formula & symmetry & functional & result \\
\hline
CaRhIn & #189 & r2SCAN meta-GGA & elastic stiffness constant C$_{11}$ 117 GPa; elastic stiffness constant C$_{12}$ 67.1 GPa; elastic stiffness constant C$_{13}$ 64.6 GPa; elastic stiffness constant C$_{33}$ 103 GPa; elastic stiffness constant C$_{44}$ 41.6 GPa \\
Ca$_4$Ni$_2$RhC$_5$ & #12 & r2SCAN meta-GGA & elastic stiffness constant C$_{44}$ 29.0 GPa; elastic stiffness constant C$_{55}$ 73.4 GPa; elastic stiffness constant C$_{66}$ 9.0 GPa; elastic stiffness constant C$_{15}$ -20.0 GPa; elastic stiffness constant C$_{25}$ -1.2 GPa; elastic stiffness constant C$_{35}$ -16.3 GPa \\
BaCoP & #64 & r2SCAN meta-GGA & elastic stiffness constant C$_{44}$ 79.5 GPa; elastic stiffness constant C$_{55}$ 16.3 GPa; elastic stiffness constant C$_{66}$ 16.3 GPa \\
Y$_2$ZrPd$_3$Al$_3$ & #38 & r2SCAN meta-GGA & elastic stiffness constant C$_{11}$ 134 GPa; elastic stiffness constant C$_{12}$ 101 GPa; elastic stiffness constant C$_{13}$ 104 GPa; elastic stiffness constant C$_{22}$ 156 GPa; elastic stiffness constant C$_{23}$ 75.7 GPa; elastic stiffness constant C$_{33}$ 161 GPa \\
Ba$_4$Si$_2$Te$_5$Se$_3$ & #1 & r²SCAN+rVV10 & elastic stiffness constant C$_{11}$ 57.0 GPa; elastic stiffness constant C$_{12}$ 16.4 GPa; elastic stiffness constant C$_{13}$ 17.1 GPa; elastic stiffness constant C$_{22}$ 47.7 GPa; elastic stiffness constant C$_{23}$ 21.7 GPa; elastic stiffness constant C$_{33}$ 50.5 GPa \\
C6H4Cl2 & P21/c & r²SCAN+rVV10 & elastic stiffness constant C$_{11}$ 15.4 GPa; elastic stiffness constant C$_{12}$ 7.2 GPa; elastic stiffness constant C$_{13}$ 7.1 GPa; elastic stiffness constant C$_{22}$ 17.6 GPa; elastic stiffness constant C$_{23}$ 7.0 GPa; elastic stiffness constant C$_{33}$ 25.6 GPa \\
La$_5$GeSe$_4$ & #87 & r²SCAN+rVV10 & elastic stiffness constant C$_{16}$ 26.2 GPa \\
Ti4SnC2P & P-6m2 & r2SCAN meta-GGA & elastic stiffness constant C$_{11}$ 309 GPa; elastic stiffness constant C$_{12}$ 86.1 GPa; elastic stiffness constant C$_{13}$ 94.1 GPa; elastic stiffness constant C$_{33}$ 320 GPa; elastic stiffness constant C$_{44}$ 125 GPa \\
CaCo$_2$(PO$_4$)$_2$ & #15 & r²SCAN+U & elastic stiffness constant C$_{11}$ 134 GPa; elastic stiffness constant C$_{12}$ 80.7 GPa; elastic stiffness constant C$_{13}$ 87.3 GPa; elastic stiffness constant C$_{22}$ 133 GPa; elastic stiffness constant C$_{23}$ 53.3 GPa; elastic stiffness constant C$_{33}$ 118 GPa \\
AlSeCl$_7$ & #1 & r²SCAN+rVV10 & elastic stiffness constant C$_{24}$ 0.0 GPa; elastic stiffness constant C$_{25}$ -0.7 GPa; elastic stiffness constant C$_{26}$ -0.4 GPa; elastic stiffness constant C$_{34}$ 1.0 GPa; elastic stiffness constant C$_{35}$ -0.7 GPa; elastic stiffness constant C$_{36}$ 0.4 GPa \\
V$_5$Ru$_6$Si & #10 & r2SCAN meta-GGA & elastic stiffness constant C$_{44}$ 119 GPa; elastic stiffness constant C$_{55}$ 92.3 GPa; elastic stiffness constant C$_{66}$ 110 GPa; elastic stiffness constant C$_{15}$ -29.1 GPa; elastic stiffness constant C$_{25}$ 44.1 GPa; elastic stiffness constant C$_{35}$ -17.7 GPa \\
SrRuPdGe2 & I-4m2 & r2SCAN meta-GGA & elastic stiffness constant C$_{11}$ 183 GPa; elastic stiffness constant C$_{12}$ 72.1 GPa; elastic stiffness constant C$_{13}$ 55.6 GPa; elastic stiffness constant C$_{33}$ 95.9 GPa; elastic stiffness constant C$_{44}$ 61.1 GPa; elastic stiffness constant C$_{66}$ 82.1 GPa \\
Zr$_5$TiIn$_6$ & #71 & r2SCAN meta-GGA & elastic stiffness constant C$_{44}$ 82.1 GPa; elastic stiffness constant C$_{55}$ 60.3 GPa; elastic stiffness constant C$_{66}$ 82.3 GPa \\
La2Sc2Si2O & I4/mmm & r2SCAN meta-GGA & elastic stiffness constant C$_{11}$ 172 GPa; elastic stiffness constant C$_{12}$ 64.2 GPa; elastic stiffness constant C$_{13}$ 40.0 GPa; elastic stiffness constant C$_{33}$ 125 GPa; elastic stiffness constant C$_{44}$ 46.7 GPa; elastic stiffness constant C$_{66}$ 87.6 GPa \\
MnRh$_6$Pd & #123 & r2SCAN meta-GGA & elastic stiffness constant C$_{11}$ 339 GPa; elastic stiffness constant C$_{12}$ 185 GPa; elastic stiffness constant C$_{13}$ 180 GPa; elastic stiffness constant C$_{33}$ 341 GPa; elastic stiffness constant C$_{44}$ 151 GPa; elastic stiffness constant C$_{66}$ 149 GPa \\
SrPd$_4$As$_2$ & #136 & r2SCAN meta-GGA & elastic stiffness constant C$_{11}$ 154 GPa; elastic stiffness constant C$_{12}$ 93.3 GPa; elastic stiffness constant C$_{13}$ 103 GPa; elastic stiffness constant C$_{33}$ 180 GPa; elastic stiffness constant C$_{44}$ 56.1 GPa; elastic stiffness constant C$_{66}$ 46.0 GPa \\